Formula, Space group, System, Functional, Remark, Result
MnSiN2, Pna21, +0.5% biaxial strain in the (010) plane, PBEsol, -, reciprocal of the direction-averaged inverse hole effective mass 1.223 m_0; maximum local spin moment 3.916 Bohr magnetons; ΔE vs. the undeformed cell 0.514 meV/atom; average in-plane stress (tensile positive) 1.737 GPa
Sn4Si4C5Ge3, "Pm, no. 6", ε_biax = -2.25% in the (100) plane, optB86b-vdW, -, calculated energy band gap 0.00 eV
InAgCd2, "F-43m, no. 216", -, r2SCAN, -, lowest optical phonon frequency at Γ (imaginary shown as negative) 58.40 cm⁻¹
BiSbTe3, -, sheet, r2SCAN, doubtful, electron affinity χ 4.32 eV
ordered Hg0.5Zn0.5S, "P3m1, no. 156", -, WC, doubtful: it includes the strain energy of another functional's geometry, E_f -0.46 eV atom⁻¹
ScAuSe2, "P3m1, no. 156", -, PBE, doubtful: it relaxed to a cell whose proportions differ from the given one's by over 8%, atomic volume 28.0 Å³ per atom
Ga4Al2N3Sb3, Cm, -, PBEsol, -, E_f -0.20 eV atom⁻¹
VHfBa2O6, "P4/mmm, no. 123", -, PBE, -, atomic volume 13.6 Å³ per atom
HgPbTe2, "R-3m, no. 166", -, PET-OMat-S (machine-learned potential), -, lowest optical phonon frequency at Γ (imaginary shown as negative) 26.07 cm⁻¹
ordered CdSe0.75S0.25, "P-43m, no. 215", -, PBEsol, -, atomic volume 27.1 Å³ per atom
Fe2PBr, "R-3m, no. 166", 9 GPa, WC, -, ⟨vF⟩ 1.865 10⁵ m/s; maximum local spin moment 0.946 Bohr magnetons
ordered Mg0.5Cd0.5S, "R3m, no. 160", ε_biax = -2% in the (0001) plane, PET-OMat-S (machine-learned potential), -, lowest optical phonon frequency at Γ (imaginary shown as negative) 58.11 cm⁻¹